Calculated properties

Compound	System	Method	Remark	Peak position of the electron-impact ionization cross section [eV]
gaseous MgCp(tBu)	name: (tert-butyl)(cyclopentadienyl)magnesium	binary-encounter-Bethe (BEB) theory on G0W0 levels//ωB97X-D3(BJ)	not checked against measurements	68
gaseous As(NH2)(NHtBu)2	name: aminobis(tert-butylamino)arsine	binary-encounter-Bethe (BEB) theory on Hartree-Fock orbitals with an ωB97M-V threshold	not checked against measurements	76